[r²SCAN] La3NiAl5 in No. 189: mean Bader basin volume (La) = 23.7 Å³, mean Bader basin volume (Ni) = 21.6 Å³, mean Bader basin volume (Al) = 22.7 Å³
[r²SCAN] Li2Tl2PuS4 in C2/m: field gradient Vzz (Li) = 0.028 ×10²¹ V/m², field gradient's asymmetry (Li) = 0.90, quadrupole coupling size (Li) = 0.027 MHz, highest NQR line (Li) = 0.015 MHz, field gradient Vzz (Tl) = -5.27 ×10²¹ V/m², field gradient's asymmetry (Tl) = 0.06
[r2SCAN+rVV10] Rb3BiNp2Se6 in No. 12: formation energy = -1.50 eV/atom
[r2SCAN+U+rVV10] KCo2ScCl8 in No. 12: electrons per atom (filled shells, K 3p) = 6.0, band centre from the valence band top (filled shells, K 3p) = -11.71 eV, electrons per atom (filled shells, Co 3d) = 7.2, band centre from the valence band top (filled shells, Co 3d) = -3.04 eV, electrons per atom (filled shells, Sc 3d) = 1.5, electrons per atom (filled shells, Cl 3p) = 5.6
[r2SCAN with spin–orbit coupling] LiPb2BrCl4 in No. 12: valence spin splitting = 0.00 meV, valence spin splitting coefficient α = 0.00 eV Å, conduction spin splitting = 0.00 meV, conduction spin splitting coefficient α = 0.00 eV Å
[r²SCAN] V2MoAl in No. 123: mean Bader charge (V) = 0.46 e, mean Bader charge (Mo) = -0.94 e, mean Bader charge (Al) = 0.01 e
[r2SCAN+rVV10] GdBiO2Br2 in No. 99: mean Bader charge (Gd) = 2.12 e, mean Bader charge (Bi) = 1.88 e, mean Bader charge (O) = -1.30 e, mean Bader charge (Br) = -0.70 e
[r²SCAN] NaBaZrF7 in No. 62: nearest neighbours (Zr–F) = 2.06 Å, nearest neighbours (Na–F) = 2.39 Å, nearest neighbours (Ba–F) = 2.72 Å
[r2SCAN+rVV10] LiTlSnBr4 in No. 11: energy above hull = 56 meV/atom, cohesive energy = 2.99 eV/atom, density = 5.15 g/cm³, formation energy with spin-orbit coupling = -1.051 eV/atom
[r²SCAN] Rb3Sc(OH)6 in R-3c: bulk modulus = 27 GPa
[r2SCAN with spin–orbit coupling] Sr4Ca3MnO8 in R-3m: magnetic anisotropy constant = 0.0027 MJ/m³, magnetic anisotropy energy = 0.0041 meV per magnetic atom
[r²SCAN] La2NiPt6B in No. 166: mean Bader basin volume (La) = 20.0 Å³, mean Bader basin volume (Ni) = 12.4 Å³, mean Bader basin volume (Pt) = 20.6 Å³, mean Bader basin volume (B) = 5.4 Å³